First-principles data

BaAgGa3 in I4mm | DFT (r2SCAN) (remark: doubtful) | c-axis unscreened plasma energy: 4.446 eV
RhLaMgGe₂ in I-4m2 | DFT (r2SCAN) (remark: doubtful) | c-axis unscreened plasma energy: 3.177 eV
AlIn₂Sc₃ in P4/mmm | DFT (r2SCAN) (remark: doubtful) | c-axis unscreened plasma energy: 3.265 eV
Zn₄HfSc in P4/mmm | DFT-PBEsol (remark: doubtful) | c-axis unscreened plasma energy: 4.665 eV | ρ0 × λ (∥ c): 13.05 10⁻¹⁶ Ω m²